1. gaseous Cu(nacnac)(OH2), name: aqua(N,N'-dimethyl-2,4-pentanediiminato)copper: B2GP-PLYP-D3(BJ)//ωB97X-D3(BJ) (remark: not checked against measurements; the ion is at best metastable; a dipole-bound anion wouldn't show in this basis) AEA (anion consists of loosely bound fragments) -0.11 eV
2. gaseous TiF4(CO), name: carbonyltetrafluorotitanium: ωB97M-V//ωB97X-D3(BJ) (remark: not checked against measurements) AEA (anion consists of loosely bound fragments) 1.75 eV, VDE of the anionic complex of weakly interacting fragments 2.86 eV
3. gaseous WO3, name: tungsten trioxide: B2GP-PLYP-D3(BJ)//ωB97X-D3(BJ) (remark: this method's mean absolute error is over its lab check's limit) adiabatic electron affinity EA_ad 3.28 eV
4. gaseous As(NH2)(OtBu)2, name: aminobis(tert-butoxy)arsine: PBE0-D3(BJ)//ωB97X-D3(BJ) (remark: not checked against measurements; the ion is at best metastable) adiabatic electron affinity EA_ad -0.09 eV, vertical detachment energy of the anion 1.71 eV
5. gaseous Co(NMe3), name: (trimethylamine)cobalt: ωB97M-V//ωB97X-D3(BJ) (remark: not checked against measurements) AEA (anion consists of loosely bound fragments) 0.19 eV
6. gaseous BMe2(CH2Ph), name: (benzyl)dimethylborane: ωB97M-V//ωB97X-D3(BJ) (remark: not checked against measurements; the ion is at best metastable) adiabatic electron affinity EA_ad (anion undergoes rearrangement) -0.46 eV, vertical electron detachment energy of the rearranged anion 0.52 eV